{"compound": "heavily doped Si (Fd-3m) with Al substituting for 0.781% of the host atoms (3.9×10²⁰ cm⁻³)", "system": "periodic neutral impurities, r2SCAN lattice of the undoped host, spin-orbit coupling neglected", "method": "TASK on r²SCAN geometries", "remark": "the same calculation in HSE06 missed its lab check", "calculated shift in band-gap energy when the undoped host is given as many holes, balanced by a uniform negative background charge [eV]": 0.009, "optical effective mass of the undoped host with the same number of holes in a jellium background [m_e]": 0.314, "unscreened ħω_p (undoped host, same hole concentration in jellium) [eV]": 1.30}
{"compound": "Bi-substituted 3C-SiC (F-43m) at a doping level of 3.0×10²¹ atoms/cm³ (6.25% of Si lattice positions)", "system": "periodic neutral impurities, r2SCAN lattice of the undoped host, spin-orbit coupling neglected", "method": "TASK on r²SCAN geometries", "remark": "the same calculation in HSE06 missed its lab check", "calculated energy gap change of the dopant-free host with an equal number of excess electrons in a homogeneous neutralizing background [eV]": -0.087, "electron effective mass from the plasma frequency (undoped host in jellium, same n) [m_e]": 0.382, "unscreened free-carrier plasma energy of the undoped crystal with as many electrons and a uniform neutralising background [eV]": 3.30}
{"compound": "4H-SiC (P63mc) with P on 0.781% of the Si sites (3.8×10²⁰ cm⁻³)", "system": "periodic array of neutral dopants, site beside 4 C (quasi-cubic), at the undoped r2SCAN lattice, site symmetry 3m, no spin-orbit coupling", "method": "DFT-r2SCAN", "remark": "the same calculation in HSE06 missed its lab check; another form is close in energy, and other methods may prefer it", "calculated energy gap change of the dopant-free host with an equal number of excess electrons in a homogeneous neutralizing background [eV]": -0.003, "electron effective mass from the plasma frequency (undoped host in jellium, same n) [m_e]": 0.407, "unscreened free-carrier plasma energy of the undoped crystal with as many electrons and a uniform neutralising background [eV]": 1.13}
{"compound": "SiGe (space group F-43m) doped with 2.2×10²⁰ cm⁻³ Bi occupying 0.926% of the Si sublattice", "system": "periodically doped ordered alloy, neutral impurities, r2SCAN cell parameters from before doping, excluding SOC", "method": "TASK on r²SCAN geometries", "remark": "the same calculation in HSE06 missed its lab check", "calculated energy gap change of the dopant-free host with an equal number of excess electrons in a homogeneous neutralizing background [eV]": -0.008, "electron effective mass from the plasma frequency (undoped host in jellium, same n) [m_e]": 0.306, "unscreened free-carrier plasma energy of the undoped crystal with as many electrons and a uniform neutralising background [eV]": 0.989}
{"compound": "Si:B (Fd-3m, 3.12 at.% substitutional, N_B = 1.5×10²¹ cm⁻³)", "system": "periodic neutral impurities, r2SCAN lattice of the undoped host, spin-orbit coupling neglected", "method": "HSE06 on r²SCAN geometries", "remark": "this method missed its lab check", "calculated shift in band-gap energy when the undoped host is given as many holes, balanced by a uniform negative background charge [eV]": 0.004, "optical effective mass of the undoped host with the same number of holes in a jellium background [m_e]": 0.393, "unscreened ħω_p (undoped host, same hole concentration in jellium) [eV]": 2.33}
{"compound": "P42/mnm SnO2 containing 8.6×10²⁰ H atoms/cm³ in place of 1.56% of the O atoms", "system": "periodic neutral impurities, r2SCAN lattice of the undoped host, spin-orbit coupling neglected", "method": "DFT-r2SCAN", "remark": "the same calculation in HSE06 missed its lab check", "calculated energy gap change of the dopant-free host with an equal number of excess electrons in a homogeneous neutralizing background [eV]": -0.005, "absorption-edge blueshift for the pristine host with as many added electrons and a uniform compensating background [eV]": 1.276, "electron effective mass from the plasma frequency (undoped host in jellium, same n) [m_e]": 0.376, "unscreened free-carrier plasma energy of the undoped crystal with as many electrons and a uniform neutralising background [eV]": 1.78}
{"compound": "Bi-substituted 3C-SiC (F-43m) at a doping level of 1.5×10²¹ atoms/cm³ (3.12% of Si lattice positions)", "system": "periodic neutral impurities, r2SCAN lattice of the undoped host, spin-orbit coupling neglected", "method": "TASK on r²SCAN geometries", "remark": "the same calculation in HSE06 missed its lab check", "calculated energy gap change of the dopant-free host with an equal number of excess electrons in a homogeneous neutralizing background [eV]": -0.045, "electron effective mass from the plasma frequency (undoped host in jellium, same n) [m_e]": 0.346, "unscreened free-carrier plasma energy of the undoped crystal with as many electrons and a uniform neutralising background [eV]": 2.45}
{"compound": "β-Ga2O3 (C2/m) with Ge on 2.5% of the Ga sites (9.5×10²⁰ cm⁻³)", "system": "periodic array of neutral dopants, site beside 4 O, at the undoped r2SCAN lattice, site symmetry m, no spin-orbit coupling", "method": "TASK on r²SCAN geometries", "remark": "the same calculation in HSE06 missed its lab check; another form is close in energy, and other methods may prefer it", "calculated energy gap change of the dopant-free host with an equal number of excess electrons in a homogeneous neutralizing background [eV]": -0.034, "absorption-edge blueshift for the pristine host with as many added electrons and a uniform compensating background [eV]": 0.953, "electron effective mass from the plasma frequency (undoped host in jellium, same n) [m_e]": 0.437, "unscreened free-carrier plasma energy of the undoped crystal with as many electrons and a uniform neutralising background [eV]": 1.73}
{"compound": "InGaZnO4 (R3m) with Hf on 25% of the In sites (3.1×10²¹ cm⁻³)", "system": "crystal with Ga and Zn in separate layers, periodic array of neutral dopants, at the undoped r2SCAN lattice, no spin-orbit coupling", "method": "TASK on r²SCAN geometries", "remark": "the same calculation in HSE06 missed its lab check", "calculated energy gap change of the dopant-free host with an equal number of excess electrons in a homogeneous neutralizing background [eV]": -0.074, "absorption-edge blueshift for the pristine host with as many added electrons and a uniform compensating background [eV]": 1.866, "electron effective mass from the plasma frequency (undoped host in jellium, same n) [m_e]": 0.649, "unscreened free-carrier plasma energy of the undoped crystal with as many electrons and a uniform neutralising background [eV]": 2.55}
{"compound": "Ga-substituted Si3Ge (P-4m2, 2.08% of Si atoms replaced, dopant density 7.5×10²⁰ cm⁻³)", "system": "ordered alloy, periodic array of neutral dopants, site beside 2 Si and 2 Ge, at the undoped r2SCAN lattice, site symmetry mm2, no spin-orbit coupling", "method": "LAK on r²SCAN geometries", "remark": "the same calculation in HSE06 missed its lab check; another form is close in energy, and other methods may prefer it", "calculated shift in band-gap energy when the undoped host is given as many holes, balanced by a uniform negative background charge [eV]": 0.015, "optical effective mass of the undoped host with the same number of holes in a jellium background [m_e]": 0.360, "unscreened ħω_p (undoped host, same hole concentration in jellium) [eV]": 1.70}
{"compound": "Sb-substituted 3C-SiC (F-43m) at a doping level of 1.5×10²¹ atoms/cm³ (3.12% of C lattice positions)", "system": "periodic neutral impurities, r2SCAN lattice of the undoped host, spin-orbit coupling neglected", "method": "TASK on r²SCAN geometries", "remark": "the same calculation in HSE06 missed its lab check", "calculated energy gap change of the dopant-free host with an equal number of excess electrons in a homogeneous neutralizing background [eV]": -0.045, "electron effective mass from the plasma frequency (undoped host in jellium, same n) [m_e]": 0.346, "unscreened free-carrier plasma energy of the undoped crystal with as many electrons and a uniform neutralising background [eV]": 2.45}
{"compound": "hexagonal SiC (4H, P6₃mc) with 1.3×10²¹ N atoms/cm³ occupying 2.78% of the C positions", "system": "ordered neutral h-site dopants, 4 Si neighbors, undoped-host lattice (r2SCAN), site sym. 3m, w/o SOC", "method": "TASK on r²SCAN geometries", "remark": "the same calculation in HSE06 missed its lab check; another form is close in energy, and other methods may prefer it", "calculated energy gap change of the dopant-free host with an equal number of excess electrons in a homogeneous neutralizing background [eV]": -0.035, "electron effective mass from the plasma frequency (undoped host in jellium, same n) [m_e]": 0.427, "unscreened free-carrier plasma energy of the undoped crystal with as many electrons and a uniform neutralising background [eV]": 2.08}